DFT results

We ran DFT (r2SCAN) on a sheet of SeTeTi (remark: doubtful) and found that its WF is 5.05 eV.
When a sheet of Nb2MoReSeS7 (-1.5% biaxial strain in its plane) is calculated with DFT (r2SCAN) (remark: doubtful), the WF is 5.53 eV.
When a sheet of C is calculated with PBE+D3(BJ) (remark: doubtful), the WF is 4.25 eV.
We ran DFT (r2SCAN) on a sheet of TaTe₂ and found that its WF is 5.03 eV.
When a sheet of MoZrTaTe6 is calculated with DFT (PBE), the WF is 4.63 eV.
When a sheet of Pt₃SSe₂Te₃ is calculated with rSCAN (remark: doubtful), the WF is 5.24 eV.
We ran DFT (r2SCAN) on a sheet of MgP₂S₆Zr (remark: doubtful: the cells may be in different spin or electronic states, so their differences needn't come from the stated change) and found that its WF is 4.16 eV.
When a sheet of AlI₂Pd₅ (-0.75% uniaxial strain in its plane, at right angles to a shortest lattice vector) is calculated with DFT (PBE), the WF is 4.30 eV.
When a sheet of S₂SnTe₂Zr is calculated with DFT (r2SCAN) (remark: doubtful), the WF is 5.19 eV.
We ran DFT (PBE) on a sheet of NbS₂ and found that its WF is 6.09 eV.
When a sheet of Se₂Ta (-1.2% biaxial strain in its plane) is calculated with DFT (PBE), the WF is 5.34 eV.
We ran DFT-LDA on a sheet of MoReTe₄ and found that its WF is 4.51 eV.
When a sheet of TaMoTe4 is calculated with DFT (PBEsol), the WF is 5.00 eV.
When a sheet of HfSTe (+2.4% biaxial strain in its plane) is calculated with DFT (PBEsol), the WF is 4.68 eV.
When a sheet of S₄TaW (+3% biaxial strain in its plane) is calculated with DFT (PBE), the WF is 5.93 eV.
When a sheet of SSe₃SnTi is calculated with hybrid DFT (HSE06) (remark: doubtful: this k-mesh is coarse for a metal), the WF is 6.15 eV.
When a sheet of Mo₃Nb₂S₁₂V is calculated with MS2, the WF is 6.13 eV.
We ran DFT (r2SCAN) on a sheet of Ge2P2Te and found that its WF is 5.08 eV.
We ran DFT (PBEsol) on a sheet of Nb2S3Se (remark: doubtful) and found that its WF is 5.88 eV.
We ran DFT (PBE) on a sheet of S₂Sn (on the lattice of WS2) and found that its WF is 5.23 eV.
We ran DFT (r2SCAN) on a sheet of Se₄TaW and found that its WF is 5.43 eV.
We ran DFT (r2SCAN) on a sheet of Se₂SnTe₂Ti (remark: doubtful) and found that its WF is 5.11 eV.
We ran DFT (PBEsol) on a sheet of TiSe2 (+0.5% biaxial strain in its plane) and found that its WF is 5.37 eV.
We ran optB88-vdW on a sheet of SSe₃Sn₃Te₂ (remark: doubtful) and found that its WF is 5.73 eV.